Calculated properties

gas-phase reaction OsO3 → OsO2 + O by PBE0-D3(BJ) (remark: not checked against measurements) -> BDE_298 578.0 kJ/mol, entropy of reaction, ΔS_rxn (T = 298 K, P = 1 bar) 155 J/(mol K)